First-principles data

| formula | symmetry | case | functional | remark | result |
|---|---|---|---|---|---|
| Co(acac)2 adsorbed on Co/Si-terminated CoSi(100) precovered with 10.2 H per nm² | - | 1.56 nm² cell, acac: acetylacetonate | optB88-vdW//rev-vdW-DF2 | the same calculation in rev-vdW-DF2 missed its lab check on clean surfaces | ΔE_ads (negative for stable adsorption) -1.76 eV; ΔE_ads relative to the clean surface (positive = weaker adsorption) 1.27 eV |
| Al₃GaP₄ | P4̄3m | Pd at the Al position, ordered alloy | r2SCAN with HSE06 band edges | - | 0–0 transition energy for hole capture starting from charge state -1 1.19 eV; relaxation energy for hole capture in charge state -1 0.20 eV; average phonon energy ⟨ħω⟩ for hole trapping at a defect of charge -1 34 meV; lower-bound Huang-Rhys factor for capture of a hole by the defect with charge -1 5.7; classical barrier for nonradiative hole capture in charge state -1 1.25 eV; spectral width of the emission at T = 300 K (h⁺ capture, initial q = -1) 0.25 eV |
| Co substituting for Si at the coincidence interface of C54 TiSi₂(001) with Si-terminated 3C-SiC(111) | - | 0.59 nm² per solute atom, 3:7 coincidence of surface unit cells, 10.7° in-plane rotation, strain in SiC of 1.6% and 1%, a-axis shortest and c-axis longest | r²SCAN | not checked against measurements; an idealized interface, with no sites tried inside the SiC; includes a transfer of charge that parted faces wouldn't have | ΔE_seg (substitutional site in bulk TiSi₂ → SiC fracture surface, < 0 if bound) -0.39 eV |
| a-C:H network whose H atomic fraction is 36% (represented by C₉₆H₅₄) | - | reaction C=C + NH3 → C(NH2)-CH of one molecule with one C=C bond, at one 1.35 Å bond picked for a low transition state and for a low product, with the attacked C bonded to 1 H and 2 C, and the double bond's other C to 1 H and 2 C at angles of 118° and 126° to the bond | transition-state theory on r2SCAN+rVV10 | not checked against measurements; the glass is a bond-switching model; may be several orders of magnitude too high; no tunnelling or back reaction | common logarithm of the rate constant in s⁻¹ at T = 25 °C, given a molecule neighboring the bond -22.5; common logarithm of the rate per bond in s⁻¹ at sorption equilibrium with 1 bar of gas at 25 °C -22.6 |
| α-Al2O3 | R-3c | Ge on Al's site next to Ge on Al's site, charge +1, spin 1/2, about C3 symmetry, nucleus: Ge with 3 O at 1.89 Å, part of the defect and with the most spin | HSE | this charge is never the stable one; the isotropic part lacks core polarization | ⁷³Ge isotropic HF parameter a -1560 MHz; ⁷³Ge dipolar hyperfine constant T (A∥ = a_iso + 2T) -3.91 MHz |
| bare La₂O₃(0001) in its hexagonal polymorph | - | ordered monolayer of the sulfonic acid C12H26O3S (R-SO3H → RSO3* + H*, R = dodecyl, H* on a surface anion), coverage 2.99 molecules nm⁻², 2 per surface cell | r2SCAN+rVV10 on rev-vdW-DF2 geometries | not checked against measurements; includes a rearrangement of the surface | reaction energy per molecule relative to the uncoated surface and gas-phase molecules (negative = favorable) -3.78 eV |
| Ni(tmeda) adsorbed on Al-terminated NiAl(100) | - | tmeda: tetramethylethylenediamine | r2SCAN+rVV10//rev-vdW-DF2 | the same calculation in rev-vdW-DF2 missed its lab check | formation energy relative to Ni(s), CH₄(g), NH₃(g) and H₂(g) 4.27 eV |
| HF₂⁻-mediated Si–N bond breaking in the Si(NH₂)₂(OH)-NHSiH₃ cluster model of silicon nitride in water | - | 2 additional explicit water molecules, 1 M etchant, associative mechanism | B3LYP-D4/C-PCM | this method missed its lab check; probably overstates the barrier, as another protonated group would leave first; ωB97M-V's Si-N barriers are far below those from measured etch rates | rise in G at 25 °C evaluated between the same two points as the ωB97M-V barrier 79.3 kJ mol⁻¹ |
| reaction Pt(MeCp)(CH3)3* + O* → Pt(cyclo[C(CH2)CHCHCHCH])(CH3)3* + OH* on Pt(111) | - | - | optB88-vdW//rev-vdW-DF2 | this method puts whole depositions too far uphill; an adsorbate's ring lies on the surface, and has nearly left its metal | ΔrE for separately adsorbed species -1.25 eV |
| gaseous Mo(PF3)5 | - | name: pentakis(trifluorophosphine)molybdenum | binary-encounter-Bethe (BEB) theory on G0W0 levels//ωB97X-D3(BJ) | not checked against measurements | total electron-impact ionization cross section at 10 eV 0.393 Å²; total electron-impact ionization cross section at 12 eV 1.23 Å²; total electron-impact ionization cross section at 15 eV 2.81 Å²; total electron-impact ionization cross section at 20 eV 7.20 Å²; total electron-impact ionization cross section at 30 eV 17.7 Å²; total electron-impact ionization cross section at 50 eV 28.6 Å² |
| Ge(110), with one H on each top Ge atom | - | etch step (*Ge)(*GeH)GeBr2 + Br2(g) → (*Ge)GeBr3 + *GeHBr (Br2 breaking the Ge-Ge chain bond; once the site has reacted with 1 HBr), 1.36 nm² cell | r2SCAN+rVV10 | other bonds change too | ZPE(product) − ZPE(separated reactants) -0.01 eV |
| cubic BN (F-43m) with Si on 6.25% of the B sites (5.3×10²¹ cm⁻³) | - | periodic array of neutral dopants, at the undoped r2SCAN lattice, no spin-orbit coupling | LAK on r2SCAN geometries | not checked against measurements | Fermi-surface band velocity as a fraction of the undoped band's, corrected for folding by the dopant superlattice 1.04; unfolded spectral weight at the Fermi wave vector kF 95 %; proportion of the band's wavefunction weight on Si sites at E = EF 14 %; projected weight of the undoped band on the atom to be replaced, at the Fermi surface 4.2 % |
| a-InGaO (In:Ga = 1:5) | - | O atom (bonded to 1 In and 3 Ga at 1.90 to 2.20 Å), quenched, defect-free, sample ID 7 | HSE06 on r2SCAN geometries | such values missed their lab check; a learned potential made the glass | ¹⁷O QCC (C_Q) 3.24 MHz |
| Hf(NEtMe)4 adsorbed on bare bixbyite Y2O3(111) | - | molecularly adsorbed at 0.52 per nm² | RPBE-D3//r2SCAN+rVV10 | not checked against measurements | binding energy to the surface (negative if bound) -2.74 eV |
| the reaction Mo((CH3)3CNH)((CH3)3CN)(NH2)* → Mo((CH3)3CNH2)((CH3)3CN)(NH)* on Mo/N-terminated β-Mo2N(001) | - | - | harmonic transition-state theory on optB88-vdW//rev-vdW-DF2 | the same calculation in rev-vdW-DF2 missed its lab check on barriers | log₁₀ of the backward rate constant kb (s⁻¹) at 300 °C 8.0 |
| N₂O adsorbate on the Mo(110) slab with a pre-existing adlayer of 2.3 Cp rings/nm² | - | slab cell with a surface area of 1.75 nm² | r2SCAN+rVV10//rev-vdW-DF2 | the same calculation in rev-vdW-DF2 missed its lab check on clean surfaces; an adsorbed state may be short-lived; it may split as it lands | ΔE_ads (negative for stable adsorption) -3.50 eV |